Compound, Space group, Method, Remark, Average nearest-neighbor distance around Lu (CN = 6) [Å]
rhombohedral Lu2GaAlO6, R3, GGA-PBE, doubtful, 2.266